Y2MnBBi (space group P4/mmm) / r2SCAN+rVV10 / density: 6.72 g/cm^3 / energy above the lowest-energy combination of other phases: 110 meV per atom / cohesive energy per atom: 4.78 eV per atom / density of states at the Fermi energy: 0.54 per eV per atom
NaCaSb (space group P4/nmm) / r2SCAN meta-GGA / rigidity modulus: 25 GPa / elastic modulus: 60 GPa
NaCrP2S6 (space group P2_1/c) / a test of r2SCAN's magnetic order (no splitting calculated) / average altermagnetic spin splitting (HSE06): 0.000 eV
Cu5SeS4 (space group P-3m1) / r2SCAN+rVV10 / E_f: -0.26 eV per atom
PdGa2O5 (space group C2/c) / r2SCAN meta-GGA / E_f: -1.42 eV per atom
Hf2VAu (space group I4/mmm) / r2SCAN meta-GGA / E_f: -0.21 eV per atom
CaSiAs2S6 (space group P2_1) / r2SCAN meta-GGA / atomic volume: 25.2 Å³/atom
NaBaMnTaO6 (space group F-43m) / HSE06 hybrid DFT / calculated E_g^dir: 2.62 eV / density: 6.93 g/cm^3 / energy above the lowest-energy combination of other phases: 79 meV per atom
Mg3HgO4 (space group Pmn21) / r2SCAN meta-GGA / net magnetic moment μ: 0.00 Bohr magnetons per atom
Sr3Co2Ni4P6 (space group Immm) / r2SCAN meta-GGA / net magnetic moment μ: 0.00 Bohr magnetons per atom
AlSi3C3N (space group P3m1) / HSE06 hybrid DFT / calculated E_g^dir: 4.89 eV
Co3NiAlSi3 (space group Pm), (10-1) surface / r2SCAN meta-GGA / γ_surf: 2.21 J/m^2